First-principles data

| crystal | space group | system | method | remark | result |
|---|---|---|---|---|---|
| the reaction Ru(C6H6)(chd)* → Ru(chd)* + C6H6* on Ru(10-11) | - | chd: 1,3-cyclohexadiene | r2SCAN+rVV10//rev-vdW-DF2 | the same calculation in rev-vdW-DF2 missed its lab check; the path may rise further; only an estimate, as no saddle converged; further bonds break past the saddle | energy barrier for the surface reaction from the adsorbed initial state 0.59 eV; apparent activation barrier, referenced to the gas-phase reactant -1.76 eV |
| W(s) formation from WCl₆(g) and 3 SiH₄(g) with 3 SiCl₂(g) and 6 H₂(g) as by-products | - | - | rev-vdW-DF2 | this method missed its lab check, putting depositions too far uphill | electronic energy change of the reaction, ΔE 0.68 eV; reaction free energy at 200 °C with each gas at 1 bar -2.93 eV; reaction free energy at 300 °C with each gas at 1 bar -3.61 eV; reaction free energy at 400 °C with each gas at 1 bar -4.30 eV |
| pristine (0001) facet of β-phase Si₃N₄ | - | surface Si atom (bonded to 3 N, and to C of the adsorbate; 0.3 Å below the adsorbate-free surface's top heavy atom) beside reacted Pt(MeCp)Me3 (split into C9H15Pt (on N and Si) and H (on N)), adsorbate coverage of 0.67 per nm² | r2SCAN ΔSCF on r2SCAN+rVV10 geometries | its lab check passed, but had no case like this; the surface is metastable, as it has a lower form; other products may be lower | E_B(Si 2p3/2) (adsorbate-free surface E_vac = 0, calibrated to one experimental line) 106.37 eV; Si 2p3/2 binding energy shift relative to the substrate peak -0.44 eV; Si 2p3/2 BE shift from the substrate line (initial-state part only) -0.33 eV; final-state component of the Si 2p3/2 CLS (referenced to the substrate line) -0.11 eV |
| gas-phase TS for protolytic formation of Pt(OH)₂(CO)₂ from Pt(CH₃)(OH)(CO)₂ and H₂O with release of CH₄ | - | singlet pathway | ωB97X-D3(BJ) | - | r_H–C (forming bond) 1.38 Å; MBO(H···C) for the bond being formed 0.47 |
| amorphous In-Ga-Zn oxide (In:Ga:Zn = 3:2:1) | - | Ga atom (bonded to 4 O; 3.43 Å from the defect) at interstitial H (charge -1; as a hydroxyl; nearest metals Ga at 2.5 Å, In at 2.6 Å, Zn at 2.6 Å, Zn at 3.0 Å and In at 3.1 Å) | DFT-r2SCAN | such values missed their lab check; a learned potential made the glass; it may ionize in a larger cell; metals trap two of the electrons, and in HSE06 such forms are almost never as stable as charge +1; includes a lasting rearrangement of the glass | nuclear quadrupole coupling constant C_Q of ⁷¹Ga -11.1 MHz; electric field gradient asymmetry parameter 0.41 |
| [Co(C₂H₇O₇P₂)(H₂O)₄]²⁺(aq) | - | octahedral, singlet, ligand bound by 2 phosphoryl O, protonated at alcohol O and phosphoryl O ×3; ligand, in any protonation state: 1-hydroxyethane-1,1-diphosphonate | B3LYP-D4/C-PCM with no outer waters | - | r_min(Co–O_phosphoryl) 1.883 Å; longest ligand Co–O(phosphoryl) bond distance 1.902 Å; shortest cobalt–water bond length 1.921 Å; maximum Co–O(water) bond length 1.933 Å |
| H₃PO₄-mediated Ta–O bond scission in the Ta₂O₅ model cluster TaO(OH)₂-OTaO(OH)₂ in water | - | extra explicit waters: 4, etchant: 1 M, path: new group binds to the metal first | r2SCAN-D4/SMD//B3LYP-D4 | this method missed its lab check; the metal has fewer neighbors than in many solids, so may react far more easily than its film; the metal may hold too few waters; ωB97M-V's barriers on metals are below measured ones; forms with a further bridge, which can be much lower, were left out | ΔG‡ at 25 °C (maximum rise in G from the reactants or any prior minimum) 61.9 kJ mol⁻¹; base-10 logarithm of the per-bond Eyring rate in s⁻¹ at 25 °C and an etchant concentration of 1 mol L⁻¹ 1.9 |
| cubic scandium(III) oxide | - | phosphorus interstitial (Pᵢ), minimum-energy geometry along the jump path | DFT-r2SCAN | a rival form or path lies close; not checked against measurements | lowest of the three principal elastic dipole components, charge -1, Fermi level pinned to the VBM (positive = lattice dilation) 8.2 eV; median eigenvalue of P_ij for q = -1 and E_F = E_v (positive = lattice expansion) 19.0 eV; highest principal component of the elastic dipole tensor, P_max (charge state -1, Fermi level at the valence band maximum, positive for expansion of the host) 33.6 eV |
| a CuInP2S6-type monolayer of CuSbP2S6 | - | in a form with the mobile ion in the middle plane, moved towards the phosphorus, on the polar form's lattice | DFT-PBEsol | not checked against measurements | E_rel (reference: polar phase) 181.36 meV per 10-atom cell |
| tetragonal polymorph of HfO₂ (P42/nmc) with 3.12% of its cation sites taken by Sr and 3.12% by W | - | unstressed, disorder represented by a single Hf₃₀SrWO₆₄ quasirandom cell | r2SCAN+rVV10 | this method missed its lab check; the tetragonal cell is distorted, and is tetragonal only on average; linear only in small fields | mean static dielectric constant at fixed strain 42.2; lowest principal static κ at fixed strain 20.4; intermediate principal static dielectric constant at constant strain 41.1; largest principal static relative permittivity ε^S 65.1 |
| CH₂CCH₂ adsorbed on Al/Cu-terminated η2-CuAl(001) (axes b < c < a) | - | - | detailed balance with unit sticking on r2SCAN+rVV10//rev-vdW-DF2 | the same calculation in rev-vdW-DF2 missed its lab check on binding energies | log₁₀ of the desorption rate coefficient in s⁻¹ at 200 °C -7.7; log₁₀ of the desorption rate coefficient in s⁻¹ at 300 °C -3.3; log₁₀ of the desorption rate coefficient in s⁻¹ at 400 °C -0.2 |
| clean m-HfO₂(001) | - | N atom (in C10H30N5Ta; bonded to 2 C and Ta, and to Hf of the surface; N-C 1.48 Å, N-Ta 2.70 Å, N-surface Hf 2.25 Å) of reacted Ta(NMe2)5 (split into C8H24N4Ta (on Hf and O) and C2H6N (on Hf)), adsorbate coverage of 0.95 per nm² | HSE06 ΔSCF on r2SCAN+rVV10 geometries | its lab check passed, but had no case like this; the surface is metastable, as it has a lower form; includes a rearrangement of the slab; other products may be lower | E_B(N 1s) (adsorbate-free surface E_vac = 0, calibrated to one experimental line) 402.97 eV |
| amorphous In-Zn oxide (In:Zn = 5:1) | - | O atom (bonded to 4 In; 3.85 Å from the defect) at interstitial H (charge -1; as a hydroxyl; nearest metals Zn at 2.2 Å, In at 2.4 Å, In at 2.5 Å, In at 2.7 Å and In at 3.1 Å) | HSE06 on r2SCAN geometries | such values missed their lab check; a learned potential made the glass; the structure isn't a minimum in HSE06; it may ionize in a larger cell; metals trap two of the electrons, and in HSE06 such forms are almost never as stable as charge +1; includes a lasting rearrangement of the glass | ¹⁷O quadrupole coupling C_Q (eQV_zz/h) -2.92 MHz |
| lithium fluoride (LiF) | Fm-3m | (110)[1-10] shear loading, all other σ_ij = 0 | DFT-r2SCAN | on a k-mesh that may miss the band edges | calculated band-gap energy under 0% shear deformation 10.31 eV; calculated band-gap energy under 1.4% shear deformation 10.30 eV; calculated band-gap energy under 3.5% shear deformation 10.26 eV; calculated band-gap energy under 7% shear deformation 10.16 eV; calculated band-gap energy under 10.5% shear deformation 10.03 eV |
| low-cristobalite SiO₂(101) (single-silanol coverage: 4.9 nm⁻²) | - | band of the Si-O stretch of OH bonded to Si (mixed with the motion of the slab's own bonds; bend of OH bonded to Si; 5 modes per cell) at the reacting site before the step O-Ru(C5H5)(CO)2* + H2O → O-Ru(OH)(CO)2* + CpH (earlier: RuCpEt(CO)2 binds at O-H and loses Et as C2H6), cell covering 1.6 square nanometres | DFT-PBEsol | not checked against measurements | surface-normal component of the infrared intensity per cell 150 km/mol |
| Al diffusion along the coincidence-site-lattice interface between Ru(0001) and N-terminated TiN(111) | - | 16:13 coincidence cell, rotation angle 13.9°, TiN strained by 0.3% and 0.3% | DFT-r2SCAN | this method missed its lab check; an idealized interface | Al_Ru–V_Ru pair migration barrier along [2-1-10] 2.36 eV; Al_Ru–V_Ru pair migration barrier along [01-10] 2.36 eV |